{"formula": "Na2LiInBr6", "sg": "R3, no. 146", "xc": "DFT-HSE06", "calculated energy band gap [eV]": 4.1}
{"formula": "Ba2CaNbO6", "sg": "C2/m", "case": "-1.5% uniaxial strain along [100]", "xc": "LAK", "calculated energy band gap [eV]": 0.0}
{"formula": "MgHgZn2Te4", "sg": "P-4m2, no. 115", "case": "on the lattice of CdHgZn2Te4", "xc": "r2SCAN+D4", "calculated energy band gap [eV]": 1.2}
{"formula": "zinc-blende AlAs", "sg": "F-43m", "case": "-1.5% biaxial strain in the (001) plane", "xc": "DFT-HSE06", "calculated energy band gap [eV]": 2.0, "expt.": "unstrained AlAs (F-43m): band gap 2.16 eV (298 K)"}
{"formula": "Zr4FeNi", "sg": "P4/mmm, no. 123", "xc": "DFT (LDA)", "calculated energy band gap [eV]": 0.0}
{"formula": "Li2AlGaSe4", "sg": "I-4, no. 82", "xc": "DFT-HSE06", "calculated energy band gap [eV]": 3.6}
{"formula": "PtSiS", "sg": "Pca21", "case": "at 5 GPa", "xc": "r2SCAN0", "calculated energy band gap [eV]": 2.8}
{"formula": "NbCo4Ag", "sg": "F-43m", "xc": "rMS-RPBEl", "calculated energy band gap [eV]": 0.0}
{"formula": "Zr2Nb2CN3", "sg": "P4mm, no. 99", "xc": "DFT-r2SCAN", "calculated energy band gap [eV]": 0.0}
{"formula": "ScInAl2N4", "sg": "P-4m2, no. 115", "case": "+0.8% biaxial strain in the (001) plane", "xc": "HSEsol", "calculated energy band gap [eV]": 3.0}
{"formula": "VPd", "sg": "Pmma, no. 51", "case": "+0.75% uniaxial strain along [100]", "xc": "AM05", "calculated energy band gap [eV]": 0.0}
{"formula": "Ga5PAs4", "sg": "I-4m2", "xc": "GW (G₀W₀@r2SCAN)", "calculated energy band gap [eV]": 1.7, "expt.": "GaP0.2As0.8 (alloy, F-43m): band gap 1.67 eV (polycrystal, 1e+17 carriers per cm³, 300 K, direct, electroreflectance)"}
{"formula": "rhombohedral yttrium oxychloride", "xc": "HSE06+D3", "calculated energy band gap [eV]": 5.9}
{"formula": "In2AlGaAs2Sb2", "sg": "Pm, no. 6", "xc": "GAM", "calculated energy band gap [eV]": 0.0}
{"formula": "scandium dioxide", "sg": "C2/m, no. 12", "case": "-1.5% uniaxial strain along [100]", "xc": "optB88-vdW", "calculated energy band gap [eV]": 3.5}
{"formula": "NaLa2TlTe4", "sg": "P2/m, no. 10", "xc": "B3LYP", "calculated energy band gap [eV]": 2.4}